Calculated properties

With r2SCAN meta-GGA, we obtain for PdAuRe₂N₄ (No. 25) a bulk modulus of 282 GPa.